Simulation summary

* TiNi₂Si₆ (P3̄m1, No. 164): DFT (LDA) density of states within about 0.2 eV of the Fermi level 0.410 states/eV per atom
* Pd₆Pt (C2/m, No. 12): DFT-r2SCAN density of states within about 0.2 eV of the Fermi level 2.000 states/eV per atom